{"compound": "ordered In0.5Ga0.5N", "space_group": "No. 26", "system": "+1.5% uniaxial strain parallel to [010]", "method": "DFT-PBEsol", "energy difference ΔE with respect to the unstrained lattice [meV per atom]": 1.904, "tension-positive uniaxial stress [GPa]": 3.153}
{"compound": "tetragonal PTO", "space_group": "No. 99", "system": "(110)-plane biaxial strain: -3.6%, cell clamped out of plane", "method": "hybrid DFT (HSE06)", "calculated energy gap [eV]": 2.96}
{"compound": "GeMoO5", "space_group": "No. 31", "system": "+3% uniaxial strain parallel to [010]", "method": "DFT-PBEsol", "volume [Å3/atom]": 12.5}
{"compound": "Sr2Pd2Mg", "space_group": "C2/c", "method": "DFT (r2SCAN)", "N(E) within ~0.2 eV of E_F [states/eV per atom]": 0.417}
{"compound": "ordered In0.5Ga0.5Sb", "space_group": "No. 156", "system": "applied [11-20]–[1-100] shear of +1.5%", "method": "DFT-PBEsol", "mean nearest-neighbour (NN) spacing [Å]": 2.695, "shortest In–neighbor distance in the first coordination shell [Å]": 2.774, "longest In–neighbour distance in the first coordination sphere [Å]": 2.822}
{"compound": "KGaSiO4", "space_group": "P63", "method": "WC", "calculated energy gap [eV]": 4.00}
{"compound": "K3NiVO4", "space_group": "Cmcm", "method": "PBE+U", "maximum local spin moment [Bohr magnetons]": 0.000}
{"compound": "ScSbSe2Te", "system": "2D form", "method": "hybrid DFT (HSE06)", "calculated min. direct gap [eV]": 1.763}
{"compound": "BaAl2PbO6", "space_group": "No. 123", "system": "at 1.5 GPa", "method": "DFT-PBE", "N(E) within ~0.2 eV of E_F [states/eV per atom]": 0.465}
{"compound": "Ba4ZnCdSn2", "space_group": "R-3m", "method": "SevenNet-0 (machine-learned potential)", "incompressibility [GPa]": 20}
{"compound": "EuSnO2S", "space_group": "No. 123", "method": "DFT-PBEsol", "ΔH_f [eV/atom]": -1.70}
{"compound": "ordered Sc0.5In0.125Al0.375N", "space_group": "No. 12", "system": "+1% uniaxial strain parallel to [100]", "method": "DFT-PBE", "lattice constant a [Å]": 13.82, "b [Å]": 3.070, "c-axis lattice parameter [Å]": 10.31, "crystallographic density D_x [g/cm³]": 4.755, "mean nearest-neighbour (NN) spacing [Å]": 2.130, "shortest Al–neighbor distance in the first coordination shell [Å]": 2.053}
{"compound": "rhombohedral germanium monoselenide", "method": "DFT-PBE", "shear modulus (VRH average) [GPa]": 24.63, "Young's modulus (Voigt–Reuss–Hill average) [GPa]": 60.21, "elastic stiffness coefficient c11 [GPa]": 97.87, "elastic stiffness coefficient c12 [GPa]": 24.26, "elastic stiffness coefficient c13 [GPa]": 21.53}
{"compound": "MgZnO2", "space_group": "P3m1", "system": "+3% biaxial strain in the (11-20) plane", "method": "DFT (LDA)", "volume [Å3/atom]": 11.8}
{"compound": "Na2La2Si3O10", "space_group": "No. 139", "system": "(001) in-plane biaxial strain of -1.6%", "method": "PET-OMAD-S (machine-learned potential)", "energy difference ΔE with respect to the unstrained lattice [meV per atom]": 2.195, "mean in-plane stress (negative in compression) [GPa]": -2.308}
{"compound": "Ru3Cu2", "space_group": "No. 164", "method": "DFT (LDA)", "calculated energy gap [eV]": 0.00}